Calculations on the reaction HfCpCl3* → HfCl3* + (Cp)* on Hf/N-terminated HfN(100) with r²SCAN+rVV10//rev-vdW-DF2 (remark: the same calculation in rev-vdW-DF2 missed its lab check; DFT didn't follow the whole path) yield a barrier height from the adsorbed reactant to the transition state of 0.84 eV and a transition-state energy relative to the gas-phase reactant of -3.22 eV.

Calculations on the reaction Sc(Me-amd)2* → Sc(Me-amd)* + Me-amd* on Sc/Si-terminated ScSi(010) (axes c < a < b) (Me-amd: N,N'-dimethylacetamidinate) with r²SCAN+rVV10//rev-vdW-DF2 (remark: the same calculation in rev-vdW-DF2 missed its lab check; the saddle has no imaginary mode on a rigid slab; the barrier may be too low, as DFT didn't follow the whole path; the saddle is mainly another motion than the bond's breaking) yield a barrier height from the adsorbed reactant to the transition state of 2.84 eV.

With rev-vdW-DF2, we obtain for the reaction Al(CH2CHCH2)(CH3)* → Al(CH2CHCH2)* + CH3* on Al-terminated NiAl(100) (remark: this method missed its lab check) a barrier height from the adsorbed reactant to the transition state of 0.39 eV.

Calculations on the reaction SiH* → H* + Si* on Si-terminated Mo3Si(110) precovered with 8.9 C per nm² (surface cell area 1.35 nm²) with rev-vdW-DF2 (remark: this method missed its lab check on clean surfaces' barriers; the surface itself rearranges; the layer rearranges into a higher form than its reference, and a lower one may exist; the barrier may be far too high, as the path may not begin at the reactant's lowest pose; may include a further rebuilding of the surface) yield a barrier height from the adsorbed reactant to the transition state of 0.82 eV.